Simulation summary

boron- and lutetium-codoped wurtzite AlN, with 8.33% and 8.33% of cation sites occupied, respectively, zero stress, one Al₄₀B₄Lu₄N₄₈ special quasirandom structure (SQS), single-domain
functional: DFT-PBEsol
remark: the same calculation in r2SCAN+rVV10 missed its lab check
piezoelectric coefficient d33: 7.7 pm/V
piezoelectric coefficient d31: -3.2 pm/V
piezoelectric coefficient d15: -3.3 pm/V
effective piezoelectric coefficient d33,f of a clamped film along c: 5.28 pm/V

α-quartz SiO₂ (P3₂21, no. 154), Sn at the Si position (SnSi), charge -1, spin 1/2, about C1 symmetry, nucleus: O with 1 Si at 1.59 Å and 1 Sn at 2.07 Å, 2.07 Å from the atom with the most spin
functional: r2SCAN on HSE06 geometries
remark: a lower, rearranged state exists; in a test radical the isotropic part was over 25% off the all-electron value
isotropic ¹⁷O hyperfine constant A_iso: -122 MHz
¹⁷O dipolar hyperfine coupling T (A∥ = a_iso + 2T): -31.3 MHz

gaseous AlCp, name: (cyclopentadienyl)aluminium
functional: ωB97X-D3(BJ)
zero point energy (ZPE): 2.301 eV

amorphous In-Ga-Zn-O (In:Ga:Zn = 1:3:2), Ga atom (neighbours O at 1.83, 1.90 and 1.90 Å; nearest metal Ga at 2.99 Å; 1.69 Å from the defect) with the most spin in its sphere at an O vacancy (charge +1; the missing O was bonded to 3 Ga; nearest metals Ga at 1.7 Å, Ga at 1.7 Å, Zn at 3.1 Å, Ga at 3.3 Å and Zn at 3.3 Å)
functional: LAK on r2SCAN geometries
remark: a learned potential made the glass; this form is never the stable one in HSE06
local s spin magnetization inside the PAW sphere: 0.103 electrons
p component of the local spin magnetization in the PAW sphere: 0.102 electrons
spin-up minus spin-down d occupation in the atom's PAW sphere: 0.007 electrons

reduced-density amorphous InGaZnO₄ (ρ = 4.75 g cm⁻³), O atom (bonded to 2 In and 1 Ga; 2.75 Å from the defect) at interstitial H (charge -1; as H on metal; nearest metals In at 1.8 Å, Ga at 2.7 Å, Zn at 2.8 Å, Ga at 3.1 Å and In at 3.3 Å)
functional: DFT-r2SCAN
remark: not checked against measurements; a learned potential made the glass; usually not the lowest form at this charge; without the cell's charged background, about 0.2 eV higher per unit of positive charge; with the core hole its sign may differ
initial-state chemical shift of the O 1s binding energy from its mean in the defect-free film: 0.24 eV
ΔEB(O 1s, initial state) with respect to the same site in the defect-free cell: -0.54 eV

clean TiN(100), RuO4 adsorbed on a full inhibitor layer of pyrrole (bound by pyrrole → C4H4N* + ½ H2; 3.9 per nm²), 1.78 nm² slab cell, gas phase at 10 Pa
functional: transition-state theory on r2SCAN+rVV10
remark: not checked against measurements; the inhibitors move aside, over an unknown barrier; with estimated vibrations
base-10 logarithm of the equilibrium fractional coverage of the intact adsorbate at 250 °C, without reactions: 0.0

the aqueous oxidation of the Ge-Si bond of GeH2(SiH3)-SiH3 (a cluster model of SiGe) by H2O2, 3 further explicit waters, etchant at 1 mol/L, multistep oxidation
functional: ωB97M-V/SMD//B3LYP-D4
remark: this method missed its lab check; in ωB97M-V/SMD it lies below a neighboring minimum, so is no barrier from that side
Gibbs free energy of the first transition state (Si-O bond formation and 2 H transfers) relative to the separated reactants at 25 °C: 100.4 kJ mol⁻¹

H at an interstitial site in amorphous In-Ga-Zn oxide (In:Ga:Zn = 2:2:1 at. ratio), model 1 (168 atoms/cell)
functional: HSE06 (relaxed in HSE06) + transition-state theory with r2SCAN prefactors
remark: a learned potential made the glass; the activation energy is too high, to judge by measurements
activation energy of diffusion for the defect in the +1 charge state, 100–400 °C: 1.25 eV
log10 of the frequency factor D0 for diffusion in cm²/s, charge +1, 100–400 °C: -1.0